DFT results

formula & space group & functional & result & lab value \\
\hline
vacancy-ordered double perovskite rubidium hexabromostannate & - & GW (G0W0@r2SCAN) & calculated min. direct gap 3.51 eV; Z(VBM) 0.78; QP weight at the CBM 0.81; calculated SOC-corrected band gap 3.42 eV; calculated smallest direct gap including spin–orbit coupling (SOC) 3.42 eV & - \\
RbLi₆(BO₃)₂F & #62 & HSE & calculated min. direct gap 6.35 eV; calculated SOC-corrected band gap 6.22 eV & - \\
K₃TeO₄F & #215 & HSE & calculated min. direct gap 5.08 eV; calculated SOC-corrected band gap 5.07 eV; calculated smallest direct gap including spin–orbit coupling (SOC) 5.07 eV & - \\
CsCu₃Sc₂S₅ & #63 & r²SCAN & calculated min. direct gap 1.31 eV & - \\
Cs2Zn3GeP4 & C222 & HSE & calculated min. direct gap 0.73 eV; calculated SOC-corrected band gap 0.70 eV; calculated smallest direct gap including spin–orbit coupling (SOC) 0.70 eV & - \\
CsK2IrO2 & Pnnm & r2SCAN+rVV10 & calculated min. direct gap 1.73 eV; calculated SOC-corrected band gap 1.58 eV & - \\
Na₆GeI₈ & #225 & HSE & calculated min. direct gap 3.79 eV; calculated SOC-corrected band gap 3.51 eV; calculated smallest direct gap including spin–orbit coupling (SOC) 3.66 eV & - \\
C₉H₁₃ClNO₂P & #2 & HSE & calculated min. direct gap 5.23 eV; calculated SOC-corrected band gap 5.22 eV & - \\
Cm₂O₂S & #164 & HSE & calculated min. direct gap 3.85 eV; calculated SOC-corrected band gap 3.50 eV & - \\
C₁₂H₁₂BBrCdN₈ & #85 & HSE & calculated min. direct gap 5.61 eV; calculated SOC-corrected band gap 5.51 eV & - \\
rubidium molybdenyl iodate & #33 & HSE & calculated min. direct gap 3.76 eV; calculated SOC-corrected band gap 3.75 eV; calculated smallest direct gap including spin–orbit coupling (SOC) 3.75 eV & band gap = 3.1 eV (approximate) \\
Cs₂Rb₂Sb₂O₅ & #8 & HSE & calculated min. direct gap 3.91 eV; calculated SOC-corrected band gap 3.90 eV; calculated smallest direct gap including spin–orbit coupling (SOC) 3.90 eV & - \\
Rb₃NpF₈ & #139 & HSE & calculated min. direct gap 3.41 eV & - \\
PbFe₃(CO₃)₄ & #5 & r2SCAN+U & calculated min. direct gap 3.07 eV; calculated SOC-corrected band gap 2.84 eV & - \\
Cs₂InPu₃O₁₂ & #166 & HSE & calculated min. direct gap 2.07 eV & - \\
Bi3MoO7 & C2 & HSE & calculated min. direct gap 2.04 eV & - \\